First-principles data

With GLLB-SC, we obtain for PbSnSSe (space group Cm, #8) a mh* (harmonic average over directions) of 0.323 m0.

With HISS, we obtain for delafossite AgAlO2 (space group R-3m, #166) (remark: doubtful) a mh* (harmonic average over directions) of 1.054 m0.

Calculations on Ba2SrMgSe2S2 (space group Pm, #6) ((3,3) superlattice) with r²SCAN yield a mh* (harmonic average over directions) of 0.666 m0.

With TASK, we obtain for SrInSnH (space group P3m1) a mh* (harmonic average over directions) of 0.103 m0.

Calculations on ordered Sr0.5Ca0.5GeO3 (space group Pmma, #51) ((2,2) superlattice) with AM05 yield a mh* (harmonic average over directions) of 0.912 m0.

Calculations on CsAg2BrCl2 (space group Cmcm, #63) with r²SCAN yield a mh* (harmonic average over directions) of 1.606 m0.

With HSE, we obtain for Cu2AlGaO4 (space group P-3m1) (1 + 1 superlattice) (remark: doubtful: two programs disagree under PBEsol) a mh* (harmonic average over directions) of 2.842 m0.

Calculations on Gd2VAsO8 (space group Pmma, #51) ((2,2) superlattice) with optB88-vdW+U+SOC (remark: doubtful) yield a mh* (harmonic average over directions) of 1.681 m0.